[DFT-PBE] tetragonal HfZr2N3 (I4/mmm, No. 139), (001) facet, film 6.8 angstroms in thickness: WF = 2.07 eV
[revPBE] tetragonal MoFeGa (I4mm, No. 107), (100) facet, film 5.7 angstroms in thickness (remark: doubtful): WF = 3.83 eV